First-principles data

Compound	Case	Functional	Remark	log10[k$_{des}$(product) (s⁻¹)] at 250 °C	log10 of the probability of reaction per gas-surface collision at 250 °C
a-SiO$_2$ slab with 4.1 surface OH per nm²	reaction O-H* + Mo(NtBu)2(NMe2)2 → O-Mo(NtBu)2(NMe2)* + HNMe2 (Mo(NtBu)2(NMe2)2 = bis(tert-butylimido)bis(dimethylamido)molybdenum) at a full inhibitor layer of trimethoxy(propyl)silane (bound by Si(nPr)(OMe)3 + H* → SiC5H13O2* + CH4O; 2.8 per nm²), less one molecule per cell,, in-plane cell area 1.45 nm², pressure of the gas 10 Pa	transition-state theory on r2SCAN+rVV10	not checked against measurements; one patch of a glass that a learned potential made; the slab has a lower form; with estimated vibrations	9.9	-9.0